[HSE06] HgGa4Sb4Te (space group R3m, no. 160): formation energy = -0.25 eV per atom
[PET-OMAD-S (machine-learned potential)] BaGa3Cd (space group I4mm, no. 107): formation energy = -0.39 eV per atom
[r2SCAN] Mg2SiTe4 (space group I-42m, no. 121): formation energy = -0.62 eV per atom
[PET-OMat-S (machine-learned potential)] Ti2InN (space group P63/mmc): formation energy = -1.11 eV per atom
[PET-OMat-S (machine-learned potential)] chalcopyrite zinc silicon nitride: formation energy = -0.83 eV per atom
[MACE-MPA-0 (machine-learned potential)] K6O2S (space group P-31m): formation energy = -1.05 eV per atom
[r2SCAN] Sn2Ge5Si (space group P3m1): formation energy = 0.08 eV per atom
[r2SCAN+D3(BJ)] Mg2SiGePSb3 (space group P1): formation energy = -0.17 eV per atom
[r2SCAN] AgAlGeS4 (space group I-4, no. 82): formation energy = -0.71 eV per atom
[PBEsol] CaIn2Te4 (space group I-4): formation energy = -0.57 eV per atom
[PET-MAD-S 1.6 (machine-learned potential)] RbK3I4Br2Cl2 (space group P1, no. 1): formation energy = -1.52 eV per atom
[PBEsol] Au7Co (space group Fm-3m, no. 225) (remark: not the ground state): formation energy = 0.14 eV per atom